Simulation summary

Calculations on Ba₃Nb₂SnO₉ in P4/mmm (P = 4 GPa) with PBE yield an average volume per atom of 13.9 Å³ per atom.